Computed values

formula & functional & remark & result \\
\hline
Y(0001)/BaF$_{2}$(110) stack & r2SCAN+rVV10 with HSE06 band edges & - & φ$_{Bn}$ 1.77 eV \\
Sn(100)/Sr-terminated SrZrO$_{3}$(101) stack & r2SCAN+rVV10 with HSE06 band edges & - & φ$_{Bn}$ 1.53 eV \\
Ta3Sn on AlN(0001) & r2SCAN with HSE06 band edges & this method failed its lab check & φ$_{Bn}$ 2.42 eV; φ$_{Bp}$ 3.19 eV \\
IrO$_{2}$/BP(001) Schottky contact & r2SCAN with HSE06 band edges & this method failed a lab check: a barrier's change between two contacts on one III–V crystal; this method failed a lab check: a barrier's change between two nitrides or other such compounds on Si or Ge & φ$_{Bn}$ 0.07 eV; φ$_{Bp}$ 1.88 eV \\
Cr$_{3}$C(010) (Pnma)/Se(10$\bar{1}$0) (P3$_{1}$21) interface & r2SCAN+rVV10 with HSE06 band edges & this method failed a lab check: a barrier's change between two metals on one substrate & φ$_{Bn}$ 1.07 eV; φ$_{Bp}$ 0.50 eV \\
Mo$_{3}$Si/Ge(111) Schottky contact & r2SCAN with HSE06 band edges & - & φ$_{Bn}$ 0.67 eV; φ$_{Bp}$ -0.02 eV \\
HfSi$_{2}$(001) (Cmcm)/InGaZnO$_{4}$(11$\bar{2}$0) (R3m) interface & r2SCAN+rVV10 with HSE06 band edges & this method failed a lab check: a barrier's change between two metals on one substrate & φ$_{Bn}$ -0.01 eV; φ$_{Bp}$ 2.99 eV \\
V$_{3}$Si/3C-SiC(001) Schottky contact & r2SCAN with HSE06 band edges & this method failed its lab check & φ$_{Bn}$ 0.26 eV; φ$_{Bp}$ 1.96 eV \\
Nb$_{5}$Sb$_{4}$/Si(111) Schottky contact & r2SCAN with HSE06 band edges & this method failed its lab check & φ$_{Bn}$ 0.34 eV; φ$_{Bp}$ 0.78 eV \\
Yb3Ge5 on 6H-SiC(0001) & r2SCAN with HSE06 band edges & this method failed its lab check & φ$_{Bn}$ 1.02 eV; φ$_{Bp}$ 1.89 eV \\
amorphous Ba$_{0.8}$Ga$_{0.2}$O$_{0.94}$N$_{0.1}$ in contact with 4H-SiC & r2SCAN with hybrid band edges & a learned potential made the glass; this method failed a lab check: barrier for electrons & conduction-band offset (Ba$_{0.8}$Ga$_{0.2}$O$_{0.94}$N$_{0.1}$ minus 4H-SiC) -0.625 eV \\
Pm-3m NdHg(100) on Pnma MoO3(100) & r2SCAN+rVV10 with HSE06 band edges & this method failed a lab check: a barrier's change between two metals on one substrate; 4f levels left out & φ$_{Bn}$ 0.07 eV; φ$_{Bp}$ 3.13 eV \\
IrSi/Si(001) Schottky contact, with Er segregation & r2SCAN with HSE06 band edges & this method failed its lab check; 4f levels left out & φ$_{Bn}$ 0.52 eV; φ$_{Bp}$ 0.60 eV \\
NiSi$_{2}$/Si(001) Schottky contact, with C segregation & r2SCAN with HSE06 band edges & this method failed its lab check & φ$_{Bn}$ 0.36 eV; φ$_{Bp}$ 0.76 eV \\
In(101) on KBr(001) (rock salt structure) & r2SCAN+rVV10 with HSE06 band edges & - & φ$_{Bn}$ 2.31 eV \\
Fm-3m Rh(111) on Fm-3m Li2O(111) & r2SCAN+rVV10 with HSE06 band edges & this method failed a lab check: a barrier's change between two metals on one substrate & φ$_{Bn}$ 4.67 eV; φ$_{Bp}$ 1.99 eV \\
YB$_{6}$(111) (Pm$\bar{3}$m)/MgPSe$_{3}$(0001) (R$\bar{3}$) interface & r2SCAN+rVV10 with HSE06 band edges & this method failed a lab check: a barrier's change between two metals on one substrate & φ$_{Bn}$ 0.46 eV; φ$_{Bp}$ 2.54 eV \\
LuSi/InGaP$_{2}$(110) Schottky contact & r2SCAN with HSE06 band edges & this method failed its lab check & φ$_{Bn}$ 0.73 eV; φ$_{Bp}$ 1.00 eV \\
ZrPtGe(001) (Pnma)/TlErS$_{2}$(0001) (R$\bar{3}$m) interface & r2SCAN+rVV10 with HSE06 band edges & this method failed a lab check: a barrier's change between two metals on one substrate; 4f levels left out & φ$_{Bn}$ 0.61 eV; φ$_{Bp}$ 1.20 eV \\
Ni$_{3}$B(010) (Pnma)/BN(111)B (F$\bar{4}$3m) interface & r2SCAN+rVV10 with HSE06 band edges & this method failed a lab check: a barrier's change between two metals on one substrate & φ$_{Bn}$ 4.58 eV; φ$_{Bp}$ 1.21 eV \\
Ni2Si on Ga2AsP(110) & r2SCAN with HSE06 band edges & this method failed a lab check: a barrier's change between two contacts on one III–V crystal; this method failed a lab check: a barrier's change between two nitrides or other such compounds on Si or Ge & φ$_{Bn}$ 0.96 eV; φ$_{Bp}$ 0.84 eV \\
Pm-3m TaIr3(100) on I4/mmm Ba2ZrO4(001) & r2SCAN+rVV10 with HSE06 band edges & this method failed a lab check: a barrier's change between two metals on one substrate & φ$_{Bn}$ 0.26 eV; φ$_{Bp}$ 4.35 eV \\
monolayer SnSe on Hf(0001) & r2SCAN+rVV10 with HSE06 band edges & the sheet didn't stay whole; this method failed a lab check: a barrier's change between two contacts, against spectra & φ$_{Bn}$ 0.852 eV; φ$_{Bp}$ 0.693 eV \\
TiAl$_{3}$(112) (I4/mmm)/Sr$_{2}$NI(10$\bar{1}$4) (R$\bar{3}$m) interface & r2SCAN+rVV10 with HSE06 band edges & this method failed a lab check: a barrier's change between two metals on one substrate & φ$_{Bn}$ 1.07 eV; φ$_{Bp}$ 1.73 eV \\